First-principles data

## gaseous TaF5(NCMe), name: (acetonitrile)pentafluorotantalum
binary-encounter-Bethe (BEB) theory on G0W0 levels//ωB97X-D3(BJ) results
remark: not checked against measurements
electron-impact ionisation rate coefficient for Maxwellian electrons at kT = 2 eV: 5.6e-17 m³/s
electron-impact ionisation rate coefficient for Maxwellian electrons at kT = 3 eV: 8.9e-16 m³/s
electron-impact ionisation rate coefficient for Maxwellian electrons at kT = 5 eV: 9.6e-15 m³/s
electron-impact ionisation rate coefficient for Maxwellian electrons at kT = 10 eV: 7.2e-14 m³/s